Simulation summary

| Compound | Space group | Functional | Lightness (L*) | CIELAB a* (+ red, − green) | b* coordinate in CIELAB colour space | CIE 1976 a,b chroma |
|---|---|---|---|---|---|---|
| SrRuIn₄ | Pmma | r²SCAN | 80 | -1 | 4 | 4 |
| V₄WRu₃ | Pmmm | r²SCAN | 82 | 1 | -2 | 2 |
| Ca₇Al₁₃ | P3̄m1 | r²SCAN | 80 | -2 | -2 | 3 |
| BaAu2Al2 | I4/mmm | r²SCAN | 82 | 1 | -1 | 1 |
| Sr₃Ni₂In₃ | Cmcm | r²SCAN | 80 | 0.00 | 3 | 4 |
| Ni₄CuN | C2/c | r²SCAN | 79 | 0.00 | 5 | 5 |
| Y₂Ir₅B₄ | Fmmm | r²SCAN | 76 | -1 | 2 | 2 |
| Y₄Ir₂Ag | R3̄m | r²SCAN | 73 | 7 | 5 | 9 |
| La₆As₃Te₂Se | C2/m | r²SCAN+rVV10 | 58 | -8 | -3 | 8 |
| Y₄NiAg₃ | P4/mmm | r²SCAN | 71 | 5 | 7 | 9 |
| Pd2ZnIn2 | P-3m1 | r²SCAN | 76 | -1 | -4 | 4 |
| PtInTeO6 | P42nm | r²SCAN | 49 | 3 | -2 | 4 |